Calculated properties

According to DFT (LDA), the (100) surface of CaGeMg in Pnma (7.4 Å thick film) (remark: doubtful: it includes the strain energy of another functional's geometry) has a surface energy γ of 1.06 J/m2.
According to DFT-PBEsol, the (001) surface of Au3Ag2In in P2/m (12.8 Å film) has a surface energy γ of 0.88 J/m2.
According to PET-MAD-S 1.6 (machine-learned potential), the (10-10) surface of Ag₃Te in P6₃/mmc (10.7 Å thick film) has a surface energy γ of 0.36 J/m2.
At the DFT-HSE06 level, the (11-20) surface of Cs2Y2S3Te in P3m1 (10.3 Å film) shows a surface energy γ of 0.43 J/m2.
At the DFT-PBEsol level, the (110) surface of AgCu₅Ni₂ in Pmm2 (6.2 Å thick film) shows a surface energy γ of 1.64 J/m2.
At the mBEEF level, the (11-20) surface of Nb₂Ta₆Ti in P-3m1 (9.2 Å thick film) (remark: doubtful: it includes the strain energy of another functional's geometry) shows a surface energy γ of 2.28 J/m2.
According to SevenNet-l3i5 (machine-learned potential), the (11-20) surface of AuBi₂Sb in R-3m (10.7 Å thick film) has a surface energy γ of 0.36 J/m2.
At the DFT-HSE06 level, the (100) surface of Al₂AuBaGe in I4mm (11.1 Å thick film) (remark: doubtful: it includes the strain energy of another functional's geometry) shows a surface energy γ of 0.82 J/m2.
At the optPBE-vdW level, the (110) surface of Nb₂Ta₃W₅ in P2/m (9.5 Å thick film) (remark: doubtful: it includes the strain energy of another functional's geometry) shows a surface energy γ of 3.21 J/m2.
At the DFT-r2SCAN level, the (110) surface of AlCo₂W in P4/mmm (3.8 Å thick film) shows a surface energy γ of 2.96 J/m2.
According to PET-OMat-S (machine-learned potential), the (001) surface of FFeO₃Te in P2₁/c (6.2 Å thick film) (remark: not the ground state) has a surface energy γ of 0.89 J/m2.
According to optB86b-vdW+U, the (100) surface of As₄GeSnZn₂ in I-4 (14.4 Å thick film) (remark: doubtful: it includes the strain energy of another functional's geometry) has a surface energy γ of 0.92 J/m2.
At the DFT-r2SCAN level, the (100) surface of AgPd₂Sr₂ in P4/mbm (11.1 Å thick film) shows a surface energy γ of 0.76 J/m2.
At the DFT-r2SCAN level, the (010) surface of Co₅MoTi₆ in Cmmm (6.3 Å thick film) shows a surface energy γ of 2.19 J/m2.
At the HSE03 level, the (110) surface of RhSn₄ in I4₁/acd (8.9 Å thick film) (remark: doubtful: it includes the strain energy of another functional's geometry) shows a surface energy γ of 0.70 J/m2.
At the PET-MAD-S 1.6 (machine-learned potential) level, the (100) surface of NbNiGe in Pnma (12.5 Å film) shows a surface energy γ of 2.73 J/m2.
At the r2SCAN+SOC level, the (100) surface of Pt4Pd3 in Immm (6.9 Å film) (remark: doubtful: it includes the strain energy of another functional's geometry) shows a surface energy γ of 1.96 J/m2.
At the vdW-DF level, the (100) surface of Ba₃Sr in C2/m (6.1 Å thick film) (remark: doubtful: it includes the strain energy of another functional's geometry) shows a surface energy γ of 0.49 J/m2.
At the LAK level, the (11-20) surface of Al₄As₄CdSe in R3m (8.1 Å thick film) (remark: doubtful: it includes the strain energy of another functional's geometry) shows a surface energy γ of 0.73 J/m2.
According to LDA+U, the (110) surface of O₈Pb₂Ti₃ in C2/m (10.6 Å thick film) (remark: doubtful: it includes the strain energy of another functional's geometry) has a surface energy γ of 0.87 J/m2.
According to DFT (LDA), the (10-10) surface of AsS₂Y₃ in P-3m1 (3.4 Å thick film) (remark: doubtful: it includes the strain energy of another functional's geometry) has a surface energy γ of 1.37 J/m2.
According to DFT-r2SCAN, the (11-20) surface of AlCCrTi in P-6m2 (7.3 Å thick film) (remark: doubtful) has a surface energy γ of 2.18 J/m2.
According to r2SCAN+rVV10, the (110) surface of AlMoNi₂ in P4/mmm (7.6 Å thick film) (remark: doubtful: it includes the strain energy of another functional's geometry) has a surface energy γ of 2.52 J/m2.
According to DFT-HSE06, the (100) surface of Cu₂HfSi₂ in I4/mmm (3.7 Å thick film) (remark: doubtful: it includes the strain energy of another functional's geometry) has a surface energy γ of 1.84 J/m2.
According to PET-OMat-S (machine-learned potential), the (100) surface of AuBaSn in Imm2 (4.9 Å thick film) has a surface energy γ of 0.48 J/m2.
At the DFT-HSE06 level, the (110) surface of CaMg₂Y₃ in P4/mmm (7.9 Å thick film) (remark: doubtful: it includes the strain energy of another functional's geometry) shows a surface energy γ of 0.86 J/m2.
At the DFT-PBEsol level, the (110) surface of YZr2Ga in Cmcm (12.5 Å film) shows a surface energy γ of 1.67 J/m2.
According to SevenNet-l3i5 (machine-learned potential), the (010) surface of GaNbO₄ in Pnc2 (7.0 Å thick film) has a surface energy γ of 1.25 J/m2.
According to OFR2, the (10-10) surface of BiGa₃ in P6₃/mmc (11.4 Å thick film) (remark: doubtful: it includes the strain energy of another functional's geometry) has a surface energy γ of 0.30 J/m2.
At the PET-OMAD-S (machine-learned potential) level, the (110) surface of Rh₄TiZr₃ in P4/mmm (6.6 Å thick film) shows a surface energy γ of 1.65 J/m2.
According to DFT-HSE06, the (001) surface of BiCuSe₃Sn in P2₁/m (8.8 Å thick film) has a surface energy γ of 0.14 J/m2.
According to DFT-r2SCAN, the (100) surface of CoLaSr in Cmcm (5.9 Å thick film) (remark: doubtful: a label or description may not fit the structure that was computed) has a surface energy γ of 0.51 J/m2.